Simulation summary

## calcium bismuth fluoride Ca5Bi3F (I4/mcm), dysprosium replacing calcium, 4c site (0, 0, 0), most favorable growth conditions for this defect
r²SCAN+rVV10 with HSE06 band edges results
formation energy at the VBM for charge state +1: -0.11 eV
formation energy at the VBM for charge state 0: 0.31 eV

## kesterite AgCuSe4SnZn, copper-on-zinc antisite defect, at the allowed chemical potentials that minimize its formation energy
r²SCAN+rVV10 with HSE06 band edges results
formation energy at the VBM for charge state 0: 0.50 eV
formation energy at the VBM for charge state -1: 0.65 eV